Calculated properties

CCSD(T) with measured sublimation enthalpies and rev-vdW-DF2's formation energy of the solid predicts that the reaction 2 MoOCl4(g) + Si2H6(g) → MoSi2(s) + MoO2Cl2(g) + 3 Cl2(g) + 3 H2(g) has a 298 K reaction enthalpy of 2.65 eV.
ωB97M(2) with measured sublimation enthalpies predicts that the reaction Ir(CH2CHCH2)(CO)3(g) + 7 H2O2(g) → Ir(s) + 3 CO2(g) + 3 CO(g) + 3/2 H2(g) + 8 H2O(g) (remark: the same calculation in ωB97M-V missed its lab check) has a 298 K reaction enthalpy of -21.28 eV.
CCSD(T) with measured sublimation enthalpies gives the reaction WOF4(g) + 3 H2(g) → W(s) + H2O(g) + 4 HF(g) a 298 K reaction enthalpy of 1.46 eV.
ωB97M-V with measured sublimation enthalpies predicts that the reaction Rh(C2H4)2(acac)(g) + 1/2 CH3OH(g) → Rh(s) + Hacac(g) + 2 C2H4(g) + 1/2 HCHO(g) (Hacac: acetylacetone (enol), acac: acetylacetonate) (remark: this method missed its lab check) has a 298 K reaction enthalpy of -0.16 eV.